First-principles data

Calculations on Li₄YP₂ (R3̄m, #166) with linear response in r²SCAN yield an electron-phonon coupling λ in r2SCAN, with any correction for spin-orbit coupling of 0.28.

Calculations on Y2Cu2Si3 (Cmcm) with linear response in r²SCAN yield an electron-phonon coupling λ in r2SCAN, with any correction for spin-orbit coupling of 0.22.

Calculations on Pd₇Ga (Fm3̄m, #225) with linear response in r²SCAN yield an electron-phonon coupling λ in r2SCAN, with any correction for spin-orbit coupling of 0.35.

Calculations on Dy₂RhGa₃ (Cm, #8) with linear response in r²SCAN yield an electron-phonon coupling λ in r2SCAN, with any correction for spin-orbit coupling of 0.62.

Calculations on Mg₆Rh₅Cu (Immm, #71) with linear response in r²SCAN yield an electron-phonon coupling λ in r2SCAN, with any correction for spin-orbit coupling of 0.18.

Calculations on CaTi₂Rh₃ (P4/mmm, #123) with linear response in r²SCAN yield an electron-phonon coupling λ in r2SCAN, with any correction for spin-orbit coupling of 0.29.

With linear response in r²SCAN, we obtain for Ca₄Rh₃ (C2/c, #15) an electron-phonon coupling λ in r2SCAN, with any correction for spin-orbit coupling of 0.37.

Calculations on In₄As₃S (I4̄2m, #121) with linear response in r²SCAN yield an electron-phonon coupling λ in r2SCAN, with any correction for spin-orbit coupling of 0.46.

Calculations on SrPd₂Ag₃ (P6/mmm, #191) with linear response in r²SCAN yield an electron-phonon coupling λ in r2SCAN, with any correction for spin-orbit coupling of 0.17.

With linear response in r²SCAN, we obtain for CsCl-type RuAl (spin-orbit: if heavy) an electron-phonon coupling λ in r2SCAN, with any correction for spin-orbit coupling of 0.38.

With linear response in r²SCAN, we obtain for Sc₂BeSi₃ (P6/mmm, #191) (spin-orbit: if heavy) an electron-phonon coupling λ in r2SCAN, with any correction for spin-orbit coupling of 0.18.